Relaxed structures from a DFT study of the etch step *Ti + *OH + HBr(g) → *Ti-Br + H2O(g) (HBr turning OH into H2O) on TiN(111), with a full layer of O in the places of the next N, and H on one O in three

They can include metastable forms and reference structures, such as a clean host or a free molecule. Learned potentials proposed many of the starting structures, and made any amorphous part.

A slab (BrH3N36O23Ti48), relaxed in r2SCAN+rVV10 with the first 48 atoms held:
111
Lattice="10.3475 0 0 -5.1737 8.9612 0 0 0 25" pbc="T T F"
O 1.725 0 6
O 6.898 0 6
O -0.862 1.494 6
O 4.311 1.494 6
O 1.725 2.987 6
O 6.898 2.987 6
O -0.862 4.481 6
O 4.311 4.481 6
O -3.449 5.974 6
O 1.725 5.974 6
O -0.862 7.468 6
O 4.312 7.468 6
Ti 3.449 0 6.95
Ti 8.623 0 6.95
Ti 0.862 1.494 6.95
Ti 6.036 1.494 6.95
Ti -1.725 2.987 6.95
Ti 3.449 2.987 6.95
Ti 0.862 4.481 6.95
Ti 6.036 4.481 6.95
Ti -1.725 5.974 6.95
Ti 3.449 5.974 6.95
Ti -4.311 7.468 6.95
Ti 0.862 7.468 6.95
N 0 0 8.169
N 5.174 0 8.169
N 2.587 1.494 8.169
N 7.761 1.494 8.169
N 0 2.987 8.169
N 5.174 2.987 8.169
N -2.587 4.481 8.169
N 2.587 4.481 8.169
N 0 5.974 8.169
N 5.174 5.974 8.169
N -2.587 7.468 8.169
N 2.587 7.468 8.169
Ti 1.725 0 9.389
Ti 6.898 0 9.389
Ti -0.862 1.494 9.389
Ti 4.311 1.494 9.389
Ti 1.725 2.987 9.389
Ti 6.898 2.987 9.389
Ti -0.862 4.481 9.389
Ti 4.311 4.481 9.389
Ti -3.449 5.974 9.389
Ti 1.725 5.974 9.389
Ti -0.862 7.468 9.389
Ti 4.312 7.468 9.389
N 0.861 1.494 10.61
N 6.03 1.493 10.611
N -1.722 2.991 10.611
N 3.452 2.982 10.611
N 0.856 4.48 10.611
N 6.035 4.478 10.61
N -1.729 5.981 10.617
N 3.451 5.979 10.611
N -4.303 7.467 10.617
N 0.864 7.467 10.61
N -1.729 8.953 10.616
N 3.451 8.956 10.611
Ti 2.583 1.485 11.844
Ti 7.759 1.493 11.816
Ti 0.004 2.981 11.833
Ti 5.177 2.993 11.833
Ti -2.59 4.487 11.845
Ti 2.586 4.478 11.816
Ti -0.007 5.979 11.844
Ti 5.181 5.975 11.845
Ti 2.58 7.467 11.833
Ti -5.166 8.958 11.844
Ti -0.006 8.954 11.844
Ti -2.587 7.467 11.861
N -0.855 1.503 13.059
N 4.316 1.501 13.061
N 1.709 2.984 13.059
N 6.883 2.988 13.059
N -0.857 4.47 13.061
N 4.32 4.467 13.059
N -3.441 5.988 13.084
N 1.729 5.985 13.059
N -0.881 7.466 13.084
N 4.3 7.466 13.061
N -3.441 8.944 13.084
N 1.73 8.946 13.059
Ti 8.655 0.069 14.239
Ti 6.08 1.428 14.237
Ti 3.37 2.992 14.237
Ti 8.543 2.979 14.238
Ti 0.906 4.543 14.239
Ti 3.482 5.901 14.238
Ti 3.491 0.073 14.273
Ti 0.902 1.423 14.258
Ti 6.075 4.548 14.259
Ti -1.683 5.898 14.272
Ti 0.781 7.466 14.258
Ti 5.949 7.466 14.272
O 5.212 0.016 15.256
O 10.31 0.024 15.256
O 2.581 1.535 15.256
O 7.76 1.491 15.254
O 7.755 4.434 15.256
O 2.585 4.478 15.254
O 5.137 5.946 15.256
O 0.039 5.954 15.256
O -0.004 2.989 15.375
O 5.17 2.981 15.376
O 2.59 7.466 15.375
Br -2.588 7.465 16.209
H -0.007 2.991 16.338
H 5.167 2.976 16.339
H 2.595 7.464 16.338
